## substitutional Zn on an Hf site near the amorphous HfO2/amorphous InGaZn4O7 interface, layer: amorphous HfO2, distance from interface 2: 1.1 Å, bonded atoms: 6 O
DFT (r2SCAN) results
remark: one site in one model; involves a charge at which the stack's own anions bond to each other; not converged with the cell's size; the same calculation in HSE06 missed its lab check
thermodynamic transition level ε(0/-2) relative to the valence band maximum of amorphous InGaZn4O7: 0.41 eV

## an O vacancy with 2 N in place of 2 O beside it near the interface of amorphous Al2O3 on amorphous InGaZn4O7, 0.1 Å into the amorphous Al2O3 from interface 1
hybrid DFT (HSE06) results
remark: one site in one model; involves a charge at which two N have bonded as N2 or its anion; the defect moves or rebonds away from this site; includes a wider rearrangement of the stack; this method missed its lab check
thermodynamic transition level ε(+6/+5) relative to the valence band maximum of amorphous InGaZn4O7: 1.22 eV
thermodynamic transition level ε(+5/+4) relative to the valence band maximum of amorphous InGaZn4O7: 1.41 eV
thermodynamic transition level ε(+5/+3) relative to the valence band maximum of amorphous InGaZn4O7: 1.41 eV